Simulation summary

Q: What does TPSS give for yttrium disilicide (YSi$_{2}$) (P6/mmm) (-0.8% strain applied along the [0001] axis)?
A: The D(E) averaged from about 0.2 eV below to about 0.2 eV above E$_{F}$ is 0.569 states/eV per atom and the mean Fermi speed is 7.179 10⁵ m/s.

Q: What does DFT-r2SCAN give for Zr₄InSiC₂ (P6̄m2, hexagonal)?
A: The D(E) averaged from about 0.2 eV below to about 0.2 eV above E$_{F}$ is 0.356 states/eV per atom.